Task: estimate the non-SCC DFTB (tight binding) result for stishovite (SiO2) (#136) (-1% uniaxial strain along [100]).
Answer: elastic strain energy 0.732 meV/atom and axial stress under uniaxial loading (tensile positive) -3.101 GPa